Calculated properties

Within HSE06 + SOC, holes in Ba2 O7 Sr1 Ti2 (I4/mmm, tetragonal) is found to have a peak τ-scaled power factor σS²/τ at 300 K of 24 ×10¹⁰ W/(m K² s), a peak τ-scaled power factor σS²/τ at 600 K of 41 ×10¹⁰ W/(m K² s) and a peak τ-scaled power factor σS²/τ at 900 K of 53 ×10¹⁰ W/(m K² s). Electrons in Ag2CdSiTe4 (I-42m) was studied in r2SCAN + SOC (remark: The undoped crystal's own electrons and holes change the coefficient by 10 μV/K or more up to 10¹⁸ per cm³ at 900 K, and the second set's often at heavier doping and lower temperature too. Those values hang on the gap, and on giving electrons and holes the same relaxation time. r2SCAN usually makes a gap too narrow. HSE06 gives these bands a gap of 0.90 eV), where its maximum S²σ/τ at 300 K for abs(S) ≥ 100 μV/K equals 1.1 ×10¹⁰ W/(m K² s) and its maximum S²σ/τ at 600 K for abs(S) ≥ 100 μV/K equals 13 ×10¹⁰ W/(m K² s). Holes in Ag2 In2 Se6 Si1 (Cc, monoclinic) was studied in HSE06 + SOC, where its peak τ-scaled power factor σS²/τ at 300 K equals 7.7 ×10¹⁰ W/(m K² s), its peak τ-scaled power factor σS²/τ at 600 K equals 19 ×10¹⁰ W/(m K² s) and its peak τ-scaled power factor σS²/τ at 900 K equals 26 ×10¹⁰ W/(m K² s). Conduction electrons in O5 Sr2 W1 (Pnma, orthorhombic) was studied in r2SCAN + SOC, where its peak τ-scaled power factor σS²/τ at 300 K equals 19 ×10¹⁰ W/(m K² s), its peak τ-scaled power factor σS²/τ at 600 K equals 27 ×10¹⁰ W/(m K² s) and its peak τ-scaled power factor σS²/τ at 900 K equals 29 ×10¹⁰ W/(m K² s). Electrons in BaPt2P3 (P21/c) was studied in HSE06 + SOC, where its peak τ-scaled power factor σS²/τ at 300 K equals 9.1 ×10¹⁰ W/(m K² s), its peak τ-scaled power factor σS²/τ at 600 K equals 23 ×10¹⁰ W/(m K² s) and its peak τ-scaled power factor σS²/τ at 900 K equals 33 ×10¹⁰ W/(m K² s). Within HSE06 + SOC, electrons in IrSbAs (P21/c) is found to have a peak τ-scaled power factor σS²/τ at 300 K of 27 ×10¹⁰ W/(m K² s), a peak τ-scaled power factor σS²/τ at 600 K of 61 ×10¹⁰ W/(m K² s) and a peak τ-scaled power factor σS²/τ at 900 K of 84 ×10¹⁰ W/(m K² s). Holes in KAuCl4 (P21/c) was studied in HSE06 + SOC, where its peak τ-scaled power factor σS²/τ at 300 K equals 5.0 ×10¹⁰ W/(m K² s), its peak τ-scaled power factor σS²/τ at 600 K equals 5.9 ×10¹⁰ W/(m K² s) and its peak τ-scaled power factor σS²/τ at 900 K equals 6.5 ×10¹⁰ W/(m K² s). Conduction electrons in Ag(C4H4N2)(NO2) (C2/c, monoclinic) was studied in r2SCAN + SOC, where its peak τ-scaled power factor σS²/τ at 300 K equals 5.8 ×10¹⁰ W/(m K² s), its peak τ-scaled power factor σS²/τ at 600 K equals 14 ×10¹⁰ W/(m K² s) and its peak τ-scaled power factor σS²/τ at 900 K equals 18 ×10¹⁰ W/(m K² s). Within HSE06 + SOC, conduction electrons in As1 Ge1 P1 Zn1 (I212121, orthorhombic) is found to have a peak τ-scaled power factor σS²/τ at 300 K of 21 ×10¹⁰ W/(m K² s), a peak τ-scaled power factor σS²/τ at 600 K of 67 ×10¹⁰ W/(m K² s) and a peak τ-scaled power factor σS²/τ at 900 K of 120 ×10¹⁰ W/(m K² s). Within r2SCAN + SOC, holes in As4 Cd1 In2 Si1 (I-42m, tetragonal) (remark: The undoped crystal's own electrons and holes change the coefficient by 10 μV/K or more up to 10¹⁹ per cm³ at 900 K, and the second set's often at heavier doping and lower temperature too. Those values hang on the gap, and on giving electrons and holes the same relaxation time. r2SCAN usually makes a gap too narrow. HSE06 gives these bands a gap of 0.94 eV) is found to have a peak τ-scaled power factor σS²/τ at 300 K of 9.4 ×10¹⁰ W/(m K² s), a peak τ-scaled power factor σS²/τ at 600 K of 32 ×10¹⁰ W/(m K² s) and a peak τ-scaled power factor σS²/τ at 900 K of 55 ×10¹⁰ W/(m K² s). Within r2SCAN + SOC, holes in stannite Cu2CdSnSe4 (I-42m, tetragonal) (remark: The undoped crystal's own electrons and holes change the coefficient by 10 μV/K or more up to 10¹⁹ per cm³ at 300 K, up to 10²⁰ at 600 K and up to 10²⁰ at 900 K, and the second set's often at heavier doping and lower temperature too. Those values, of which some even have their sign reversed, hang on the gap, and on giving electrons and holes the same relaxation time. r2SCAN can close a real gap) is found to have a peak τ-scaled power factor σS²/τ at 300 K of 13 ×10¹⁰ W/(m K² s), a peak τ-scaled power factor σS²/τ at 600 K of 38 ×10¹⁰ W/(m K² s) and a peak τ-scaled power factor σS²/τ at 900 K of 63 ×10¹⁰ W/(m K² s). Within HSE06 + SOC, holes in Au2 Hf1 Te3 (C2/m, monoclinic) is found to have a peak τ-scaled power factor σS²/τ at 300 K of 9.5 ×10¹⁰ W/(m K² s), a peak τ-scaled power factor σS²/τ at 600 K of 23 ×10¹⁰ W/(m K² s) and a peak τ-scaled power factor σS²/τ at 900 K of 36 ×10¹⁰ W/(m K² s). Within HSE06 + SOC, electrons in chalcopyrite AgInS2 (I-42d) is found to have a peak τ-scaled power factor σS²/τ at 300 K of 1.6 ×10¹⁰ W/(m K² s), a peak τ-scaled power factor σS²/τ at 600 K of 4.4 ×10¹⁰ W/(m K² s) and a peak τ-scaled power factor σS²/τ at 900 K of 7.9 ×10¹⁰ W/(m K² s). Within HSE06 + SOC, conduction electrons in S6 Sc3 Y1 (P21/m, monoclinic) is found to have a peak τ-scaled power factor σS²/τ at 300 K of 4.3 ×10¹⁰ W/(m K² s), a peak τ-scaled power factor σS²/τ at 600 K of 10 ×10¹⁰ W/(m K² s) and a peak τ-scaled power factor σS²/τ at 900 K of 15 ×10¹⁰ W/(m K² s). Within r2SCAN + SOC, holes in As1 Mg1 P1 Sn1 (I212121, orthorhombic) is found to have a peak τ-scaled power factor σS²/τ at 300 K of 13 ×10¹⁰ W/(m K² s), a peak τ-scaled power factor σS²/τ at 600 K of 40 ×10¹⁰ W/(m K² s) and a peak τ-scaled power factor σS²/τ at 900 K of 66 ×10¹⁰ W/(m K² s). Conduction electrons in wurtzite CdO was studied in r2SCAN + SOC (remark: The undoped crystal's own electrons and holes change the coefficient by 10 μV/K or more up to 10¹⁸ per cm³ at 600 K and up to 10¹⁹ at 900 K, and the second set's often at heavier doping and lower temperature too. Those values hang on the gap, and on giving electrons and holes the same relaxation time. r2SCAN usually makes a gap too narrow. HSE06 gives these bands a gap of 1.10 eV), where its maximum S²σ/τ at 600 K for abs(S) ≥ 100 μV/K equals 2.7 ×10¹⁰ W/(m K² s) and its maximum S²σ/τ at 900 K for abs(S) ≥ 100 μV/K equals 5.5 ×10¹⁰ W/(m K² s). Within r2SCAN + SOC, holes in F3 Tl1 (Pnma, orthorhombic) (remark: The holes are so heavy that they may hop rather than move in bands, which the calculation assumes) is found to have a peak τ-scaled power factor σS²/τ at 300 K of 18 ×10¹⁰ W/(m K² s), a peak τ-scaled power factor σS²/τ at 600 K of 16 ×10¹⁰ W/(m K² s) and a peak τ-scaled power factor σS²/τ at 900 K of 14 ×10¹⁰ W/(m K² s). Conduction electrons in Cu3 Se2 Tl1 (C2/m, monoclinic) was studied in r2SCAN + SOC (remark: The undoped crystal's own electrons and holes change the coefficient by 10 μV/K or more up to 10¹⁸ per cm³ at 300 K, up to 10²⁰ at 600 K and up to 10²⁰ at 900 K, and the second set's often at heavier doping and lower temperature too. Those values hang on the gap, and on giving electrons and holes the same relaxation time. r2SCAN usually makes a gap too narrow. HSE06 gives these bands a gap of 0.62 eV), where its maximum S²σ/τ at 300 K for abs(S) ≥ 100 μV/K equals 10 ×10¹⁰ W/(m K² s). Holes in Ag1 As3 Ge2 (Cc, monoclinic) was studied in r2SCAN + SOC (remark: The undoped crystal's own electrons and holes change the coefficient by 10 μV/K or more up to 10²⁰ per cm³ at 300 K, up to 10²⁰ at 600 K and up to 10²¹ at 900 K, and the second set's often at heavier doping and lower temperature too. Those values, of which some even have their sign reversed, hang on the overlap, and on giving electrons and holes the same relaxation time. r2SCAN can close a real gap. HSE06 gives these bands no gap), where its peak τ-scaled power factor σS²/τ at 300 K equals 1.7 ×10¹⁰ W/(m K² s), its peak τ-scaled power factor σS²/τ at 600 K equals 6.8 ×10¹⁰ W/(m K² s) and its peak τ-scaled power factor σS²/τ at 900 K equals 12 ×10¹⁰ W/(m K² s). Conduction electrons in Al1 Ga1 Se2 Te2 Zn1 (P1, triclinic) was studied in HSE06 + SOC, where its maximum S²σ/τ at 300 K for abs(S) ≥ 100 μV/K equals 5.4 ×10¹⁰ W/(m K² s). Within r2SCAN + SOC, holes in In1 N4 P1 Zn2 (Pmn21, orthorhombic) is found to have a peak τ-scaled power factor σS²/τ at 300 K of 11 ×10¹⁰ W/(m K² s), a peak τ-scaled power factor σS²/τ at 600 K of 23 ×10¹⁰ W/(m K² s) and a peak τ-scaled power factor σS²/τ at 900 K of 32 ×10¹⁰ W/(m K² s). Conduction electrons in Ag2 Bi1 S4 Sc1 (P2/m, monoclinic) was studied in HSE06 + SOC, where its peak τ-scaled power factor σS²/τ at 300 K equals 14 ×10¹⁰ W/(m K² s), its peak τ-scaled power factor σS²/τ at 600 K equals 40 ×10¹⁰ W/(m K² s) and its peak τ-scaled power factor σS²/τ at 900 K equals 60 ×10¹⁰ W/(m K² s). Within r2SCAN + SOC, electrons in Cu3PO4 (P-3m1) (remark: The undoped crystal's own electrons and holes change the coefficient by 10 μV/K or more up to 10¹⁸ per cm³ at 600 K and up to 10¹⁹ at 900 K, and the second set's often at heavier doping and lower temperature too. Those values hang on the gap, and on giving electrons and holes the same relaxation time. r2SCAN usually makes a gap too narrow. HSE06 gives these bands a gap of 1.96 eV) is found to have a peak τ-scaled power factor σS²/τ at 300 K of 8.5 ×10¹⁰ W/(m K² s), a peak τ-scaled power factor σS²/τ at 600 K of 20 ×10¹⁰ W/(m K² s) and a peak τ-scaled power factor σS²/τ at 900 K of 29 ×10¹⁰ W/(m K² s). Conduction electrons in Ga1 In3 O6 (Ia-3, cubic) was studied in r2SCAN + SOC, where its peak τ-scaled power factor σS²/τ at 300 K equals 1.9 ×10¹⁰ W/(m K² s), its peak τ-scaled power factor σS²/τ at 600 K equals 5.2 ×10¹⁰ W/(m K² s) and its peak τ-scaled power factor σS²/τ at 900 K equals 9.4 ×10¹⁰ W/(m K² s).